Calculated properties

MACE-MPA-0 (machine-learned potential) gives Zn2GaPN4 (I-4) a G_Hill of 87.89 GPa, a Young's modulus E in the Hill approximation of 222.7 GPa, an elastic constant C11 of 243.8 GPa, an elastic constant C12 of 122.0 GPa, an elastic constant C13 of 129.7 GPa and an elastic constant C33 of 192.6 GPa.
DFT (r2SCAN) predicts that NbRu8 (I4/mmm) has an average volume per atom of 14.1 A^3/atom.
hybrid DFT (HSE06) gives Sr4In2Zn6Sn3Ge5 (Fmm2) (-1.5% biaxial strain in the (001) plane) an E_strained − E_unstrained of 3.939 meV atom⁻¹ and a ⟨σ∥⟩ (tension positive) of -1.873 GPa.
DFT (r2SCAN) gives Hf3InO (Cmcm) a heat of formation of -1.21 eV atom⁻¹.